Calculated properties

1. LuCsS2 (space group R-3m), (11-20) surface, 7.9 Å film: HSE06@PBE ionization energy 4.92 eV
2. Bi3SbTe6, neutral V_Te defect (site 1 of 6) in a sheet, 20-atom cell: PBEsol+D3 ionization energy 4.96 eV
3. chalcopyrite AlCuS2 (space group I-42d), (110) surface, 9.4 Å film: LDA ionization energy 5.82 eV
4. SnSiC2 (space group P3m1), (11-20) surface, 6.7 Å film: PBE ionization energy 5.05 eV